## Bi-doped β-Ga₂O₃ (C2/m, 4.17% of Ga sites substituted, 1.6×10²¹ cm⁻³), uncharged dopants in a regular array, each next to 6 oxygen atoms, r2SCAN lattice as before doping, mirror-only site symmetry, SOC ignored
TASK on r2SCAN geometries results
remark: not checked against measurements
change in energy with doping of the lowest level arising from valence band edge splitting: -0.071 eV
share of the valence-band-edge spectral weight in the lowest split level: 15 %
shift of the second-lowest VBM sublevel (doped − undoped): 0.006 eV
second-lowest-sublevel spectral weight of the split valence band edge Ev: 72 %

## Co (space group P6₃/mmc), fully relaxed (112̄0)[0001] shear deformation
RPBE results
remark: the same calculation in PBEsol missed its lab check; in PBEsol an instability sets in before the peak
ideal shear strength (first maximum of the true stress): 8.98 GPa

## pseudomorphic Al0.25Ga0.75N on GaN(0001), Ga atom (bonded to 3 N at 1.94 Å; 2.0 Å from the defect's centre; 4.2 Å into the Al0.25Ga0.75N from the interface at the Ga face (0001) of GaN) at an N vacancy (charge +1; 3.5 Å into the Al0.25Ga0.75N from the interface at the Ga face (0001) of GaN) in a stack
HSE06 ΔSCF results
remark: atoms' shifts narrowly missed their lab check; one small model of the interface; the alloy is an ordered stand-in
ΔBE (Ga 2p, same atom, with defect minus without): 0.56 eV

## amorphous In-Ga oxide (In:Ga = 1:1), O atom (bonded to 2 In and 1 Ga; 3.04 Å from the defect) at an O vacancy (charge 0; the missing O was bonded to 3 In and 1 Ga; nearest metals In at 1.6 Å, In at 2.0 Å, Ga at 2.4 Å, In at 2.4 Å and In at 3.7 Å)
DFT-r2SCAN results
remark: such values missed their lab check; a learned potential made the glass
electric quadrupole coupling constant C_Q of the O-17 nucleus: 5.19 MHz
quadrupole asymmetry parameter η: 0.51

## gas-phase reaction SiCl₄ + HBr → SiBrCl₃ + HCl
PW6B95-D3(BJ)//ωB97X-D3(BJ) results
heat of reaction ΔH at 298 K: 6.4 kJ mol⁻¹

## Lu7 Pd2 Te2 (space group Imm2), r2SCAN-relaxed structure, a < c < b
r2SCAN with spin–orbit coupling + Boltzmann transport with a constant mean free path results
remark: the same calculation in r2SCAN missed its lab check; so anisotropic that a polycrystal's value can lie far from the mean
apparent carrier density 1/(e·abs(⟨RH⟩)) at 295 K: 3.70 ×10²² cm⁻³
295 K Hall mobility per nm of MFP: 0.574 cm² V⁻¹ s⁻¹

## Bi/Sc co-doped CaTiO₃ perovskite (2 Bi replacing Ca and 2 Sc replacing Ti per 8 f.u.), one special quasirandom structure, stress-free, space group P1, pseudo-cubic axes ordered a ≤ b ≤ c
DFT-PBEsol results
remark: not checked against measurements; the perovskite cell's tilts and polarity may come from its cation order
average bond angle at the anions bridging octahedra: 151.7 deg
greatest deviation of any interaxial angle from 90°: 1.2 deg

## zinc-blende GaAs (space group F-43m), Cr on Ga's site, neutral, 3 unpaired electrons
DFT-HSE06 results
remark: rough, as its electronic state depends on the k-points
distance between Cr and its 4 nearest As neighbours: 2.47 angstrom

## gas-phase TS for protolytic formation of WBr₂Cl₃ from WBr₃Cl₂ and HCl with release of HBr, reaction path with spin multiplicity 2
ωB97X-D3(BJ) results
magnitude of the imaginary wavenumber: 552 cm-1
total Hirshfeld charge of the reactant 1 fragment: 0.02 e
net unpaired spin population on the atoms from the first reactant: 0.97

## oxygen vacancy near the Al₂O₃/Ge(001) interface, amorphous Al₂O₃ side, 6.0 Å from Ge/Al₂O₃ interface 1 at the upper Ge(001) face, site coordinated to 3 Al
TASK results
remark: one site in one model; includes a wider rearrangement of the stack; not converged with the cell's size; a lower structure may be missing; the same calculation in HSE06 missed its lab check
effective U for charge state +1: -2.37 eV

## Si₃N₄(0001) (β phase) covered by NH₂ at 6.0 per nm² and NH at 6.0 per nm², etch step (*N)2(*NH)SiF + HF(g) + NH3(g) → (*N)(*NH)SiF2 + *NH + NH3(g) (HF breaking the Si-N back bond (to *N), with NH3 as the proton's relay), simulation cell with a 1.50 nm² cross-section parallel to the surface
rev-vdW-DF2//r2SCAN+rVV10 results
remark: not checked against measurements; a better way to the gas may need less
desorption energy of the gaseous reaction product: 0.21 eV

## H/GaN(101̄0) with 2.0 H atoms nm⁻² adsorbed on the originally clean surface, reaction H(g) → H(surface), simulation cell with a 0.99 nm² cross-section parallel to the surface
r2SCAN+rVV10 results
remark: not checked against measurements
mean ΔE_rxn from zero up to this coverage: -3.29 eV

## a-In–Ga–Zn–O with cation ratio In:Ga:Zn = 1:2:1, In atom (bonded to 5 O; 3.00 Å from the defect) at interstitial H (charge -1; as a hydroxyl; nearest metals Ga at 2.5 Å, Ga at 2.5 Å, Ga at 2.8 Å, In at 2.8 Å and In at 3.0 Å)
HSE06 on r2SCAN geometries results
remark: such values missed their lab check, which had only other elements; a learned potential made the glass; it may ionize in a larger cell; metals trap two of the electrons, and in HSE06 such forms are almost never as stable as charge +1; includes a lasting rearrangement of the glass
C_Q (e²qQ/h) of ¹¹⁵In: 237 MHz

## gaseous Pt(CH3O)2(MeCp)(CH3)
ωB97X-D3(BJ) results
total dipole moment: 4.10 D

## polar orthorhombic (Pca21) Hf0.5Zr0.5O2 with La on 12.5% of the cation sites and Mo on 6.25% of the cation sites, stress-free, one quasi-random Hf13Zr13La4Mo2O64 cell, uniform polarization reversal through the tetragonal structure
r2SCAN+rVV10 results
volume per cation site (TS): 35.41 Å³
calculated band gap (at the transition state): 2.28 eV

## surface step Al(N(CH₃)₂)(EtCp)* → Al(N(CH₃)₂)* + EtCp* on the Al/Ru-terminated RuAl(110) surface
optB88-vdW//rev-vdW-DF2 results
remark: this method puts whole depositions too far uphill; an adsorbate's ring lies on the surface, and has nearly left its metal
ΔE of reaction with adsorbates at infinite separation: -0.15 eV